Calculated properties

We ran RPBE//r²SCAN+rVV10 on the reaction SiHCl* → SiH* + Cl* (decomposition of an adsorbed fragment; the group's Cl moves to a surface Si atom that is two bonds from its site) bridging the two atoms of one dimer (Si and Si) on otherwise clean Si0.5Ge0.5(001)-(2×1) strained to the Si lattice constant (−2.0%) (2.36 nm² cell) (remark: r2SCAN+rVV10 missed its lab check on barriers; may be too high, as neighbouring dimers tilt alike at a saddle; one random arrangement of the alloy) and found that its energy barrier is 0.63 eV and its reverse barrier height E_b,rev is 0.59 eV.
We ran RPBE//r²SCAN+rVV10 on the reaction W(CO)6 → W(CO)5* + CO (neutral ligand's displacement) on hydroxylated monoclinic-phase HfO2 (-111), OH site density 2.3 per nm² terminal plus 2.3 per nm² bridging (1.31 nm² cell) (remark: not checked against measurements; a more strongly bound state lies off this path; the barrier may be largely the molecule's release from another site) and found that its activation energy from the adsorbed state is 1.67 eV and its overall energy barrier including desorption (largest rise from any state to a later one) is 2.15 eV.
We ran RPBE//r²SCAN+rVV10 on the reaction O-H* + O-AlMe(OiPr)* → (O)2Al(OiPr)* + CH4 (later ligand exchange; following O-H* + AlMe2(OiPr) → O-AlMe(OiPr)* + CH4; the grafted Al is bonded to one O and one OH of the surface) on hydroxylated hexagonal La2O3(0001) with a surface OH concentration of 10.0 × 10¹⁴ cm⁻² (1.20 nm² cell) (remark: r2SCAN+rVV10 missed its lab check on barriers; may be largely strain) and found that its energy barrier is 1.01 eV and its reverse barrier from the adsorbed products is 1.80 eV.
We ran r²SCAN+rVV10 on the etch step (*Ge)3GeH + NF2(g) → (*Ge)3Ge• + NHF2(g) (NF2• taking H) on Ge(111), with one H on each top Ge atom (1.25 nm² cell) (remark: this method missed its lab check on barriers; semilocal DFT tends to lower or remove radicals' barriers) and found that its activation energy from the adsorbed state is 0.23 eV, its transition-state energy relative to the separated reactants is 0.11 eV, its reverse barrier from the adsorbed products is 0.43 eV and its overall energy barrier (largest increase from any state to a subsequent one, including desorption) is 0.25 eV.
We ran HSE06-D3(BJ)//r²SCAN+rVV10 with a ωB97M-V cluster correction on the etch step (*N)SiF3 + HF(g) + HF(g) → *NH + HF(g) + SiF4(g) (HF breaking the last Si-N back bond, with a second HF as the proton's relay; once the site has reacted with 2 HF) on β-Si3N4(0001) surface with 6.0 OH groups and 6.0 NH groups per nm² (1.50 nm² cell) (remark: r2SCAN+rVV10 missed its lab check on barriers; the adsorbed state has already changed a bond; the surface is metastable, as it has a lower form) and found that its activation energy from the adsorbed state is 1.68 eV.
When the reaction N2H4 → NHNH2* + H* (dissociative adsorption) on m-WO3(001) (clean) (1.08 nm² cell) is calculated with rev-vdW-DF2//r²SCAN+rVV10 (remark: r2SCAN+rVV10 missed its lab check on barriers; charge probably enters the slab's conduction band, so it's sensitive to the k-mesh and method), the activation energy from the adsorbed state is 1.00 eV, the transition-state energy relative to the separated reactants is -0.50 eV, the reverse barrier height E_b,rev is 0.02 eV and the overall activation energy, largest rise from any state to a later one is 1.00 eV.
We ran r²SCAN+rVV10 on the etch step (*O)3SiBr + HF(g) → (*O)3SiF + HBr(g) (HF replacing Br) on hydroxylated α-cristobalite SiO2(101) (4.9 OH/nm², single silanols) (1.63 nm² cell) (remark: this method missed its lab check on barriers) and found that its activation energy from the adsorbed state is 1.64 eV.
We ran rev-vdW-DF2//r²SCAN+rVV10 on the reaction O-H* + Zr(OMe)4 → O-Zr(OMe)3* + MeOH (first ligand exchange) on hydroxylated α-phase Al2O3(0001) at 15.3 bridging OH per nm² (1.37 nm² cell) (remark: r2SCAN+rVV10 missed its lab check on barriers) and found that its activation energy from the adsorbed state is 0.32 eV, its transition-state energy relative to the separated reactants is -1.46 eV, its reverse barrier from the adsorbed products is 0.59 eV and its overall energy barrier including desorption (largest rise from any state to a subsequent one) is 0.74 eV.
We ran ωB97M-V//r²SCAN+rVV10 on the reaction AlMe2* → AlMe* + Me* (further dissociation; following AlMe3 → AlMe2* + Me*; the grafted Al is bonded to two O and one Zn of the surface) on bare wz-ZnO(10-10) surface (1.34 nm² cell) (remark: not checked against measurements) and found that its energy barrier is 0.62 eV and its reverse barrier height E_b,rev is 0.64 eV.
We ran RPBE//r²SCAN+rVV10 on the reaction N-H* + SiH(NMe2)3 → N-SiH(NMe2)2* + HNMe2 (first ligand exchange) on TiN(111) with a full monolayer of NH in the next-layer N positions (0.93 nm² cell) (remark: r2SCAN+rVV10 missed its lab check on barriers) and found that its activation energy from the adsorbed state is 2.66 eV, its transition-state energy relative to the separated reactants is 3.07 eV, its reverse barrier from the adsorbed products is 2.18 eV and its overall energy barrier including desorption (largest rise from any state to a later one) is 3.07 eV.
We ran r²SCAN+rVV10 on the reaction SiH3(NiPr2) → SiH3* + NiPr2* (dissociative adsorption) on bare (101) surface of anatase TiO2 (1.16 nm² cell) (remark: this method missed its lab check on barriers) and found that its activation energy from the adsorbed state is 0.61 eV, its transition-state energy relative to the separated reactants is -0.29 eV, its energy barrier in the reverse direction is 0.76 eV and its overall activation energy (maximum energy increase from any state to any later state) is 0.61 eV.
When the etch step (*Br)(*OH)GaBr2 → the surface without it + GaBr3(g) (GaBr3 leaving; once the site has reacted with 3 HBr) on bare amorphous InGaZnO4 (at the Ga that starts bonded to O at 1.93, Br at 2.28, Br at 2.28 and Br at 2.39 Å, whose 1.93 Å bond breaks, 1.16 nm² cell) is calculated with RPBE//r²SCAN+rVV10 (remark: not checked against measurements; it's only for a move to another site; one patch of a glass that a learned potential made; the saddle may be that of another motion), the activation energy E_a is 0.89 eV, the reverse barrier from the adsorbed products is 0.92 eV and the overall energy barrier (largest increase from any state to a subsequent one, including desorption) is 0.89 eV.